1. SiMe2Cl2 adsorbed on Si(100)-(2×1), with one OH and one H on each dimer, and every OH on the same side of the row, undissociated, 0.85 molecules/nm²: r2SCAN+rVV10 (remark: not checked against measurements) adsorption energy (negative if bound) -0.44 eV